LDA gives V₃Ti₃Zr₂N₄ in Pm a DOS within ~0.4 eV of EF of 0.658 states/eV per atom.
PET-MAD-S 1.6 (machine-learned potential) predicts that W incorporated on the vanadium sublattice (W(V)) in Ni₉VSc₂ in P4/mmm (on 1 of 4 sublattice sites) has a substitutional energy of 0.72 eV.
PBEsol predicts that PtFeSc₂ in P4/mmm has a bulk modulus B0 of 145 GPa.
PBEsol gives the (112̄0) ordered Mg₀.₅Hg₀.₂₅Zn₀.₂₅Te surface in P3m1 (4.5 Å slab) an IP of 5.68 eV.
HSE06 predicts that Y incorporated on the Sc sublattice (YSc) in Ni₄ScAs₂ in P4₂/mnm (on 1 of 4 sublattice sites) (remark: doubtful: it includes the strain energy of another functional's geometry) has a substitutional energy of -0.30 eV.
OFR2 predicts that Lu incorporated on the Y sublattice (LuY) in TaYN₂ in R3̄m (on 1 of 7 sublattice sites) has a DOS within ~0.4 eV of EF of 0.331 states/eV per atom.
HSE06 gives HfPb₆O₈ in Fm3̄m an average volume per atom of 18.0 A^3/atom.
r2SCAN+SOC gives the (101) CuSr₂ surface in I4/mcm (10.3 Å slab) (remark: doubtful: it includes the strain energy of another functional's geometry) an E_surf of 0.39 J m-2.
r2SCAN+rVV10 gives Ni2CuIn2 in P3m1 a formation energy of -0.07 eV atom⁻¹.
LDA predicts that the (100) Sn₆Ni₄Ca surface in I4̄2m (10.1 Å slab) (remark: doubtful: it includes the strain energy of another functional's geometry) has an E_surf of 1.06 J m-2.
MS-PBEl predicts that Hf incorporated on the Zr sublattice (HfZr) in NbTa₂ZrN₄ in P4mm (on 1 of 4 sublattice sites) (remark: doubtful: it includes the strain energy of another functional's geometry) has a substitutional energy of -0.07 eV.
PET-MAD-S 1.6 (machine-learned potential) predicts that Bi incorporated on the Ge sublattice (BiGe) (site 4 of 9) in SnGe₉Si₂ in Cm (on 1 of 27 sublattice sites) has a substitutional energy of 1.18 eV.
LAK gives a neutral Ti-site vacancy (VTi) in Ti₂MgC in P6₃/mmc (32-atom cell, μi = μi(pure element)) (remark: doubtful: it includes the strain energy of another functional's geometry) a formation energy of 4.24 eV.
PBEsol predicts that Sb substituting for Bi in Nb5Bi in C2/m (1 in 4) has a substitutional energy of -1.06 eV.
v2-sregTM gives a free-standing 2D crystal of NbZrSe₄ in P2/m (2 monolayers) a calculated energy gap of 0.00 eV.
LDA gives Rh substituting for Pt in Ba4PtO6 in R-3c (1 in 4) (remark: doubtful: it includes the strain energy of another functional's geometry) a substitutional energy of -0.14 eV.
HSE06 predicts that NiTl6 in P4/mmm has a calculated energy gap of 0.00 eV.
PBEsol gives the (110) surface of NbRhCuIn in F-43m (6.7 Å film) a calculated energy gap of 0.00 eV.
SCAN predicts that Sc2Zr2SeS5 in Pm (remark: doubtful: it includes the strain energy of another functional's geometry) has a formation energy of -1.92 eV atom⁻¹.
HSE06 gives a neutral N-site vacancy (VN) in Pd₂Ca₄N in I4/mmm (35-atom cell, μi = μi(pure element)) (remark: doubtful: it includes the strain energy of another functional's geometry) a formation energy of 1.44 eV.
BLYP gives the (101̄0) PdIr₅ surface in P3̄m1 (9.4 Å slab) a DOS within ~0.2 eV of EF of 1.187 states/eV per atom.
PBEsol gives ordered Cs₀.₅K₀.₅AlTe₂ in C2 a formation energy of -0.76 eV atom⁻¹.
r2SCAN gives a neutral C interstitial in YSc3C2S2 in P3m1 (32-atom cell, from the pure elements) a formation energy of 1.27 eV.
HSE06 predicts that Ta incorporated on the Y sublattice (TaY) (13-fold site) in AuIr₃Y₄ in P4/mmm (6.25% Ta-doped) has a DOS within ~0.4 eV of EF of 0.432 states/eV per atom.
vdW-DF3-opt2 predicts that ordered Sb₂Se₀.₅S₀.₅Te₂ in Pm has a formation energy of -0.15 eV atom⁻¹.
LDA predicts that a free-standing 2D crystal of ordered Sb₂S₀.₅Te₂.₅ in Cm (layer count 1) (remark: doubtful: it includes the strain energy of another functional's geometry) has a formation energy of -0.07 eV atom⁻¹.
vdW-DF predicts that Cr incorporated on the Ag sublattice (CrAg) in AgNCO in Cmcm (12.5% Cr-doped) has a net spin magnetic moment per cell of 4.92 μB and a largest local magnetic moment (spin contribution) of 3.953 μB.
r2SCAN gives Mn incorporated on the vanadium sublattice (Mn(V)) in VNbTa₂N₄ in P6̄m2 (on 1 of 4 sublattice sites) (remark: doubtful: the moment doesn't fit the electron count, so bands are partly filled on this k-mesh) a net spin magnetic moment per cell of 1.265 μB and a largest local magnetic moment (spin contribution) of 3.603 μB.
N12 predicts that neutral antisite Zn on the Au sublattice (ZnAu) in Zn₅AuPd₄ in P4/mmm (40 atoms per supercell) has a DOS within ~0.4 eV of EF of 0.268 states/eV per atom.
r2SCAN predicts that indium bismuthide (InBi) in P6̄m2 has a DOS within ~0.2 eV of EF of 0.493 states/eV per atom and a mean Fermi speed of 11.08 10⁵ m/s.
PBEsol gives the (001) Pt₅B₂ surface in C2/c (11.4 Å slab) a vacuum work function of 5.60 eV.
LDA gives the (110) Au₅Hf surface in C2/m (14.4 Å slab) a DOS within ~0.2 eV of EF of 0.404 states/eV per atom.